DFT results

Q: What does RPBE//rev-vdW-DF2 give for the reaction cyclo[CH(SiCl3)CHCHCHCH]* → cyclo[CH(SiCl2)CHCHCHCH]* + Cl* on Si-terminated TiSi(210) (axes b < c < a)?
A: The transition-state level on the energy profile, with the gas-phase reactant as zero is 1.62 eV.

Q: What does optB88-vdW//rev-vdW-DF2 give for MoCl4* → MoCl3* + Cl* on Mo(110) already carrying 6.2 × 10¹⁴ O adatoms/cm² (cell cross-section 1.12 nm^2) (remark: the same calculation in rev-vdW-DF2 missed its lab check on clean surfaces' barriers; the layer rearranges into a higher form than its reference, and a lower one may exist)?
A: The transition-state level on the energy profile, with the gas-phase reactant as zero is -4.11 eV and the ΔE_a,app (covered − clean), with gas-phase reference states is 1.36 eV.

Task: estimate the RPBE//rev-vdW-DF2 result for the reaction CH3CH2CH3* → CH3CH2CH2* + H* on Hf/N-terminated HfN(100) (remark: the program warned about an electronic state).
Answer: transition-state level on the energy profile, with the gas-phase reactant as zero 1.74 eV

Task: estimate the optB88-vdW//rev-vdW-DF2 result for the reaction Rh(CH2CHCH2)3* → Rh(CH2CHCH2)2(CH2CHCH)* + H* on Rh(111) precovered with 3.8 NH per nm² (1.57 nm² cell) (remark: the same calculation in rev-vdW-DF2 missed its lab check on clean surfaces' barriers; any barrier to entering the layer is left out).
Answer: transition-state level on the energy profile, with the gas-phase reactant as zero -0.09 eV

Q: What does r²SCAN+rVV10//rev-vdW-DF2 give for the reaction Ru(EtCp)(dmpd)* → Ru(CH3C(CH)CHC(CH2)CH3)(EtCp)* + H* on Ru(0001) (dmpd: 2,4-dimethylpentadienyl) (remark: the same calculation in rev-vdW-DF2 missed its lab check)?
A: The transition-state level on the energy profile, with the gas-phase reactant as zero is -1.58 eV.

Q: What does optB88-vdW//rev-vdW-DF2 give for the reaction Al(CH3)2(Cp)* → Al(CH3)2* + (Cp)* on Al-terminated Al3Ti(110) (remark: the same calculation in rev-vdW-DF2 missed its lab check; a reactant or product has no intact minimum)?
A: The transition-state level on the energy profile, with the gas-phase reactant as zero is -0.57 eV.

Q: What does optB88-vdW//rev-vdW-DF2 give for the reaction Ir(acac)(CO)2* → Ir(acac)(CO)* + CO* on Ir(111) precovered with 7.4 O per nm² (1.61 nm² cell, acac: acetylacetonate) (remark: the same calculation in rev-vdW-DF2 missed its lab check on clean surfaces' barriers)?
A: The transition-state level on the energy profile, with the gas-phase reactant as zero is -1.35 eV and the ΔE_a,app (covered − clean), with gas-phase reference states is 1.21 eV.

Q: What does RPBE//rev-vdW-DF2 give for dissociation of adsorbed SiCl3F into adsorbed SiCl3 and an adsorbed F atom on Ni-terminated δ-Ni2Si(100) (axes b < a < c) (remark: only an estimate, as no saddle converged)?
A: The transition-state level on the energy profile, with the gas-phase reactant as zero is 1.12 eV.

Q: What does RPBE//rev-vdW-DF2 give for *SiCl3CH3 → *CH3 + *SiCl3 on the Si-terminated (112) facet of tetragonal-phase WSi2 (remark: only an estimate, as no saddle converged)?
A: The transition-state level on the energy profile, with the gas-phase reactant as zero is 2.34 eV.

Task: estimate the r²SCAN+rVV10//rev-vdW-DF2 result for the surface reaction SiI3N(C(CH3)(NCH3))(CH3)(ads) → Me-amd(ads) + SiI3(ads) on RhSi(011) (MnP structure, Si termination, b < a < c) (Me-amd: N,N'-dimethylacetamidinate) (remark: the same calculation in rev-vdW-DF2 missed its lab check; only an estimate, as no saddle converged; a reactant or product has no intact minimum; further bonds break past the saddle).
Answer: transition-state level on the energy profile, with the gas-phase reactant as zero -0.87 eV

Q: What does RPBE//rev-vdW-DF2 give for the surface reaction CH3Cl(a) → CH3(a) + Cl(a) on the Si termination of hexagonal MoSi2(10-11)?
A: The transition-state level on the energy profile, with the gas-phase reactant as zero is 1.30 eV.

Task: estimate the RPBE//rev-vdW-DF2 result for the dissociation of adsorbed CH3CH(CH3)CH3 into adsorbed CH3C(CH3)CH3 and adsorbed H on the Ru/Si-terminated (110) surface of CsCl-type RuSi.
Answer: transition-state level on the energy profile, with the gas-phase reactant as zero 1.90 eV